First-principles data

| Compound | Space group | Case | Functional | Surface formation energy [J/m²] |
|---|---|---|---|---|
| AuTi6O12Cl(11-2) | C2/c | - | r²SCAN | 0.5 |
| SrZrN2(100) | P4/nmm | - | r²SCAN | 1.1 |
| TlAgCd2Se2S2 | Fmm2 | (102) surface | r²SCAN | 0.4 |
| InAl4N5(510) | Cmc2_1 | - | r²SCAN | 2.1 |
| Hf3ZrN2 | C2/m | (112) surface | r²SCAN | 1.8 |
| SrTm2O4(130) | Cmcm | - | r²SCAN | 1.0 |
| RuSi2(111) | C2/m | - | r²SCAN | 1.8 |
| Lu2Te3(0001) | R-3m | - | r²SCAN | 0.0 |